Computed values

pristine TiN (100) facet, N atom (in C4H13N2Si; bonded to 2 C and Si) of the adsorbed product of the step SiH(NMe2)3 → SiH(NMe2)2* + NMe2*, surface concentration Γ = 0.86 nm⁻² by r2SCAN ΔSCF on r2SCAN+rVV10 geometries (remark: not checked against measurements; the program warned about the relaxation's electronic state; the product may have lower forms) → initial-state part of the N 1s shift (relative to N bonded to 2 C and Si in gaseous SiH(NMe2)3, after adding the adsorbate-free surface's work function) -0.34 eV